First-principles data

We ran BEEF-vdW on rescaled rev-vdW-DF2 geometries on H_Si in ZrSi2(021) (Si termination, depth 0.4 Å) (axes c < a < b, H sits at the side of the vacancy, whose formation is included) (remark: the same calculation in rev-vdW-DF2 missed its lab check on pure metals) and found that its substitution energy (H taken from gaseous ½ H2, Si returned to solid Si) is 0.69 eV and its segregation energy (from the like site 5.3 Å deep, negative if this site is favored) is -1.58 eV.

We ran TASK on a Si vacancy near the interface of nitrided SiO2 on Si0.75Ge0.25(110) strained to Si (2.7 Å into the Si0.75Ge0.25 from interface 1, at a site bonded to 2 Ge + 2 Si) (remark: one site in one model; the same calculation in HSE06 missed its lab check) and found that its transition level above valence band of Si0.75Ge0.25 (-1/-2) is 0.80 eV.